Calculated properties

Calculations on AuIn2Sn2Sb (#160) (-1.2% biaxial strain in the (0001) plane) with r²SCAN (remark: doubtful) yield an energy relative to the unstrained structure of 1.626 meV/atom.
With PET-OMAD-S (machine-learned potential), we obtain for a 2D slab of TiPtSe2Te2 (+4% uniaxial strain along a shortest lattice vector) an energy relative to the unstrained structure of 8.456 meV/atom and a uniaxial stress (tension positive) of 1.886 N/m.